According to HSE06 hybrid DFT, Y5PtZn4 (P4/mmm, no. 123) has a density of states N(E) averaged over approximately EF ± 0.2 eV of 0.640 states/eV per atom.